Computed values

We ran r2SCAN meta-GGA on an O atom (bonded to 1 In and 2 Ga at 1.83 to 2.15 Å) (the lower in coupling of 2 such) in amorphous indium-gallium oxide (2:1 In:Ga) (undefected host, quenched structure no. 7) (remark: such values missed their lab check; a learned potential made the glass) and found that its quadrupole coupling C_Q of ¹⁷O is -3.58 MHz and its field-gradient asymmetry η is 0.69. When the (V_O–Ca_Ga) defect complex in monoclinic gallium sesquioxide (charge -1, on the O site with 3 Ga at 1.84 to 1.94 Å and the Ga site with 6 O at 1.94 to 2.07 Å, atom: Ga with 3 O at 1.87 to 1.91 Å and 1 Ga at 2.53 Å, 1.6 Å from the defect) is calculated with r2SCAN ΔSCF (remark: such values missed their lab check, which had only other elements), the core-level Ga 2p binding-energy shift (relative to the same site in the perfect crystal) is -0.59 eV, the core-level Ga 2p binding-energy shift (relative to the mean over Ga's sites in the perfect crystal) is -0.54 eV, the initial-state part of the Ga 2p shift (relative to the same site in the perfect crystal) is -0.11 eV and the final-state (screening) part of the Ga 2p shift (relative to the same site in the perfect crystal) is -0.48 eV. When a shorted capacitor of monoclinic (P21/c) ZrO2 (001) between Ni(001) electrodes (thickness 8 cation planes, lattice fixed to that of the polar phase, twofold (a) axis along the long axis of the polar phase, fcc Ni electrodes matched to the film, abrupt single-domain) is calculated with PBEsol with a finer k-mesh on r2SCAN+rVV10 geometries (remark: not checked against measurements), the energy relative to the same capacitor with a polar film is -68 meV per formula unit. When an H atom (neighbours Ga at 1.55 Å (which has 3 O); nearest O at 2.49 and 2.52 Å) at an O vacancy with one H 3.9 Å away (charge -1; as H on metal; the missing O was bonded to 2 Ga and 1 Zn; the metals nearest to the vacant site are Zn at 1.2 Å, Ga at 1.8 Å, Ga at 2.2 Å, Zn at 3.1 Å and Zn at 3.6 Å) in amorphous indium gallium zinc oxide with an atomic ratio of In:Ga:Zn = 1:3:2 is calculated with r2SCAN meta-GGA (remark: such values missed their lab check, which had only other elements; a learned potential made the glass; metals trap two of the electrons, and in HSE06 such forms are almost never as stable as charge +1; includes a lasting rearrangement of the glass), the quadrupole coupling C_Q of ²H is 0.076 MHz and the field-gradient asymmetry η is 0.09. When the (H_i–Mg_Al) defect complex in wurtzite aluminium nitride (#186) (charge -1, spin 1/2, about Cs symmetry, nucleus: N with 3 Al at 1.84 to 1.87 Å, 1 Mg at 2.04 Å and 1 H at 2.07 Å, 2.07 Å from the atom with the most spin, mean of 2 alike) is calculated with r2SCAN on HSE06 geometries (remark: this charge is never the stable one), the quadrupole coupling eQVzz/h of ¹⁴N is -0.70 MHz and the net spin on the atom (in its Voronoi cell) is 0.096 electrons. We ran HISS on Ca_In in cubic diindium trioxide (In site with 6 O ligands, mean bond length 2.18 Å, net spin moment 2 μB when the charge is +1 and 1 μB when it is 0) (remark: the same atoms are lower as another defect; from an extrapolated curve; such barriers missed their lab check, and real ones can be far lower) and found that its classical capture barrier from the configuration-coordinate curves (electron capture at charge +1) is 0.27 eV and its Marcus capture barrier (electron capture at charge +1) is 0.39 eV. When the gas-phase dissociative ionization e⁻ + Hf(iPr)(NMe2)3 → Hf(NMe2)3⁺ + iPr + 2 e⁻ is calculated with ωB97M-V//ωB97X-D3(BJ) (remark: not checked against measurements), the thermochemical threshold energy at 0 K is 8.35 eV. When Si at a Σ17(530)[001] STGB of bcc W (segregation site: most compressed W, boundary area per solute atom = 0.88 nm²) is calculated with r2SCAN meta-GGA (remark: this method missed its lab check), the segregation energy from a substitutional site in bulk W (negative if bound) is -0.70 eV.